Calculated properties

Be on Si's site next to P on C's site in 4H-SiC in P63mc (4H polytype, charge 0, spin 1/2, on the hexagonal site of Si and the quasi-cubic site of C, about C1 symmetry, nucleus: P with 1 Be at 2.12 Å and 3 Si at 2.16 to 2.17 Å, part of the defect and with the most spin) was studied in PBEsol on HSE06 geometries (remark: the isotropic part lacks core polarization; in a test radical the isotropic part was over 25% off the all-electron value), where its A_iso(³¹P) equals 305 MHz and its dipolar ³¹P hyperfine coupling T (A∥ = A_iso + 2T) equals 79.7 MHz. Within HSE06, a magnesium–phosphorus defect pair (MgIn–PIn) in indium phosphide (charge 0, spin 1/2, about C1 symmetry, nucleus: P with 1 P at 2.27 Å and 3 In at 2.61 to 2.65 Å, 4.05 Å from the atom with the most spin) (remark: the isotropic part lacks core polarization) is found to have an A_iso(³¹P) of 105 MHz and a dipolar ³¹P hyperfine coupling T (A∥ = A_iso + 2T) of 20.1 MHz. Within PBEsol on HSE06 geometries, an oxygen–vacancy defect pair (OP–VGa) in gallium phosphide (charge 0, spin 1, about C3v symmetry, nucleus: P with 3 Ga at 2.34 to 2.36 Å, with the most spin, mean of 3 alike) (remark: the isotropic part lacks core polarization; in a test radical the isotropic part was over 25% off the all-electron value) is found to have an A_iso(³¹P) of 197 MHz and a dipolar ³¹P hyperfine coupling T (A∥ = A_iso + 2T) of 58.7 MHz. A phosphorus–titanium defect pair (PSi–TiHf) in hafnon (hafnium silicate) (charge 0, spin 1/2, about C2v symmetry, nucleus: P with 4 O at 1.52 to 1.56 Å, part of the defect, 3.22 Å from the atom with the most spin) was studied in PBEsol on HSE06 geometries (remark: the isotropic part lacks core polarization; in a test radical the isotropic part was over 25% off the all-electron value), where its A_iso(³¹P) equals -0.03 MHz and its dipolar ³¹P hyperfine coupling T (A∥ = A_iso + 2T) equals -1.33 MHz.